Calculated properties

Q: What does r²SCAN+rVV10 give for Ga2Mg2Te2S3 (space group P-3m1)?
A: The V_zz at the Mg nucleus is 0.39 ×10²¹ V/m², the electric field gradient asymmetry η at the magnesium nucleus is 0.00, the size of the Mg NMR quadrupolar coupling C_Q is 1.87 MHz, the max. NQR freq. (Mg) is 0.562 MHz, the V_zz at the Ga nucleus is -7.21 ×10²¹ V/m² and the electric field gradient asymmetry η at the gallium nucleus is 0.00.

Q: What does r²SCAN give for TiWCr (space group I4mm)?
A: The V_zz at the Ti nucleus is -1.14 ×10²¹ V/m², the electric field gradient asymmetry η at the titanium nucleus is 0.00, the size of the Ti NMR quadrupolar coupling C_Q is 6.81 MHz, the max. NQR freq. (Ti) is 1.46 MHz, the V_zz at the W nucleus is 8.16 ×10²¹ V/m² and the electric field gradient asymmetry η at the tungsten nucleus is 0.00.